TeSe2 (C2/m) (+1% uniaxial strain along [001]) was studied in HSE06+D3(BJ) (remark: doubtful: it relaxed to a cell whose proportions differ from the given one's by over 8%), where its theoretical band gap equals 0.39 eV. CrIrS (Cmcm, No. 63) was studied in rVV10, where its theoretical band gap equals 0.00 eV. Within PBEsol+DMFT, KBiNb2O6 (P4mm, No. 99) is found to have a theoretical band gap of 0.00 eV. Within DFT-HSE06, Pb5SSe4 (I4/mmm, No. 139) is found to have a theoretical band gap of 0.75 eV. Ca2PtSe (P4/mmm, No. 123) was studied in DD-RSH-CAM, where its theoretical band gap equals 1.67 eV. Within DD-r²SCANH, In3Ga2P4As (Imm2, No. 44) (biaxial ε∥ = -0.5%, (001) plane) is found to have a theoretical band gap of 1.46 eV. wurtzite CdSe (P63mc) (+1% biaxial strain in the (10-10) plane, other dimensions held) was studied in BEEF-vdW, where its theoretical band gap equals 0.47 eV. In experiments on unstrained CdSe (P63mc), the band gap is 1.7 eV (bulk). Within DFT-HSE06, Pd7Au (Fm-3m) is found to have a theoretical band gap of 0.00 eV. Within DFT-HSE06, MoRhNi (P6_3/mmc, No. 194) (with the lattice vectors of TaRhNi) is found to have a theoretical band gap of 0.00 eV. TiAs2S6 (R3, No. 146) (+1.5% biaxial (0001) strain at constant perpendicular cell length) was studied in HSE06+D3, where its theoretical band gap equals 2.28 eV. La2LuScO6 (P2_1/c, No. 14) was studied in WC, where its theoretical band gap equals 3.97 eV. Within DFT-HSE06, SrNi2Si2N (I4/mmm, No. 139) is found to have a theoretical band gap of 0.00 eV. Within DFT-HSE06, zinc monoxide (I4/m, No. 87) is found to have a theoretical band gap of 2.80 eV. Experiment gives ZnO (wurtzite, P63mc) a band gap of 3.2 eV. PbGaAlSe4 (P4/nbm, No. 125) was studied in LDA (VWN), where its theoretical band gap equals 0.99 eV. Within MS2, Nb2Pd (I4/mcm, No. 140) (biaxial ε∥ = -2.4%, (001) plane) is found to have a theoretical band gap of 0.00 eV. Within DFT-HSE06, Ir2Ni (P-3m1) (-2% uniaxial strain along [11-20]) is found to have a theoretical band gap of 0.00 eV. In3Al2N5 (I-4m2, No. 119) was studied in DFT-PBEsol, where its theoretical band gap equals 0.50 eV. In the lab, Al0.40In0.60N (alloy, P63mc) shows an optical gap of 2.3 eV (film, 298 K, apparent gap, high residual carrier concentration, optical transmittance). L12 TiPt3 was studied in HISS+SOC, where its theoretical band gap equals 0.00 eV. Within AM05, IrRhZnSn (F-43m, No. 216) (with the lattice vectors of IrRhZnGa) is found to have a theoretical band gap of 0.00 eV. Within DFT-HSE06, Si6Ge5C (P31m, No. 157) is found to have a theoretical band gap of 0.70 eV. Within DFT (LDA), MgCdZn2O4 (Cmmm, No. 65) is found to have a theoretical band gap of 0.88 eV. Y3PSe2 (C2/m, No. 12) was studied in DFT-HSE06, where its theoretical band gap equals 0.00 eV. Within B3PW91, CsTlZrF6 (P312, No. 149) is found to have a theoretical band gap of 6.88 eV. SrPt3Si2 (P6/mmm, No. 191) (with the lattice vectors of SrPt3Ga2) was studied in rSCAN, where its theoretical band gap equals 0.00 eV. KIrS2 (R3m, No. 160) was studied in DFT-HSE06, where its theoretical band gap equals 2.30 eV. Ga3N2P (P31m, No. 157) was studied in DFT (LDA) (remark: doubtful: the gap is so narrow that the bands may be crossed or inverted), where its theoretical band gap equals 0.12 eV. Within DFT-r2SCAN, CsCl-type RhIn (Pm-3m, No. 221) (biaxial ε∥ = -3%, (001) plane) is found to have a theoretical band gap of 0.00 eV. Within DFT-r2SCAN, Pb2SnSSe2 (P-3m1, No. 164) (+2% biaxial (10-10) strain at constant perpendicular cell length) is found to have a theoretical band gap of 0.29 eV. ScZnRhO4 (Imma, No. 74) (biaxial ε∥ = -0.75%, (100) plane) was studied in evGW0@r²SCAN, where its theoretical band gap equals 2.53 eV. Ba3P2S8 (R-3m) was studied in DFT-HSE06, where its theoretical band gap equals 2.73 eV. Within TASK, Rb2CsKAg4S4 (C2/m, No. 12) (biaxial ε∥ = +1%, (100) plane) is found to have a theoretical band gap of 1.67 eV. Within DFT-HSE06, Sn2GeSi (P-4m2, No. 115) is found to have a theoretical band gap of 0.58 eV.